Computed values

At the PBEsol+D3(BJ) level, BaZnInGa<sub>2</sub> (No. 44) shows an atomic volume of 22.1 Å^3/atom. According to DFT (r2SCAN), Sc<sub>3</sub>P<sub>2</sub>Bi (No. 194) (-3% uniaxial strain along [0001]) has an average transverse strain of 1.071 %. At the MS-PBEl level, V<sub>2</sub>Al<sub>5</sub>Fe (No. 65) shows a D(E) averaged from about 0.2 eV below to about 0.2 eV above E<sub>F</sub> of 0.318 states/eV per atom, a spin polarization around the Fermi energy of -74.77 % and a maximum atom-resolved spin moment of 2.708 μB. At the DFT (r2SCAN) level, Ga<sub>5</sub>N<sub>3</sub>O<sub>3</sub> (No. 25) shows a theoretical density of 5.336 g cm⁻³, a mean nearest-neighbour distance of 1.872 Å, a lattice parameter a of 3.170 Å, a unit-cell edge length b of 9.563 Å, a lattice constant c of 4.503 Å and a mean Ga-site bond distance (CN = 4) of 1.915 Å.